Calculated properties

rev-vdW-DF2 predicts that the band of the O-H stretch of hydrogen-bonded OH bonded to Si (5 modes per cell) on α-quartz SiO2(10-10) with 7.6 vicinal silanols per nm² (1.3 nm² supercell) (remark: not checked against measurements) has an infrared intensity (per cell, field normal to the surface) of 4.2 km/mol. DFT-PBEsol gives the band of the O-H stretch of hydrogen-bonded OH bonded to two Al (one mode per cell) on amorphous Al2O3 with 7.2 OH per nm² (1.1 nm² cell) (remark: not checked against measurements; one small patch, and a learned potential made the glass; rough, from few k-points) an infrared intensity (per cell, summed over both in-plane directions) of 1400 km/mol. rev-vdW-DF2 predicts that the band of the antisymmetric Mo-Cl stretch of Cl bonded to Mo (the lower in wavenumber of 2 such; one mode per cell) at the reacting site after the step Si-H* + MoCl5 → Si-MoCl4* + HCl on Si(100)-(2×1), with one H on each dimer atom (1.2 nm² cell) (remark: not checked against measurements; the product may have lower forms) has an infrared intensity (per cell, field normal to the surface) of 0.2 km/mol. rev-vdW-DF2 gives the band of the antisymmetric Mo-F stretch of F bonded to Mo (mixed with the motion of the slab's own bonds; wag of NH2 bonded to Si; one mode per cell) at the reacting site after the step N-H* + MoF6 → N-MoF5* + HF on β-phase Si3N4 (0001) surface with areal densities of 6.0 NH2/nm² and 6.0 NH/nm² (1.5 nm² supercell) (remark: not checked against measurements; the product may have lower forms; less sure, as it couples to atoms that were held) an infrared intensity (per cell, field normal to the surface) of 2.7 km/mol. DFT-PBEsol predicts that the band of the rock of SiH3 bonded to Ge (2 modes per cell) at the reacting site before the step SiH3* → SiH* + H2(g) (at two bonded surface atoms (Ge-SiH3 and Ge-H)) on otherwise H-covered Ge(110) (1.4 nm² cell) (remark: not checked against measurements) has an infrared intensity (per cell, field normal to the surface) of 1.8 km/mol. DFT-PBEsol predicts that the band of the S-C stretch of CH2 bonded to C and S (mixed with the rock of CH3 bonded to C; skeletal bend at Hf bonded to six O and S; one mode per cell) at the reacting site after the step OH* + EtSH → SEt* + H2O on OH-covered monoclinic HfO2(-111) (2.3 terminal OH nm⁻², 2.3 bridging OH nm⁻²) (1.3 nm² supercell) (remark: not checked against measurements; the product may have lower forms) has an infrared intensity (per cell, field normal to the surface) of 0.0 km/mol. r2SCAN+rVV10 predicts that the band of the scissor of NH2 bonded to Al (the higher in wavenumber of 2 such; 2 modes per cell) on AlN(0001) with Al on-top site coverages θ(NH2) = 0.75 and θ(NH3) = 0.25 (1.0 nm² supercell) (remark: not checked against measurements; the slab has an unscreened polarization field) has an infrared intensity (per cell, field normal to the surface) of 0.0 km/mol. DFT-PBEsol gives the band of the antisymmetric C-H stretch of CH3 bonded to O (2 modes per cell) at the reacting site before the step OMe* + H* → MeOH (earlier: MeOH dissociates at a bond to H) on bare Ru(0001) (1.0 nm² cell) (remark: not checked against measurements) an infrared intensity (per cell, field normal to the surface) of 0.0 km/mol. DFT-PBEsol gives the band of the Si-H stretch of SiH bonded to three Ge (one mode per cell) at the reacting site after the step Si-H* + Hf(NMe2)4 → Si-Hf(NMe2)3* + HNMe2 on hydrogen-covered (100) face of Si0.5Ge0.5 (2×1 phase, one H bound to each dimer atom) (1.2 nm² supercell) (remark: not checked against measurements; one random arrangement of the alloy; the product may have lower forms; rough, from few k-points) an infrared intensity (per cell, summed over both in-plane directions) of 36 km/mol.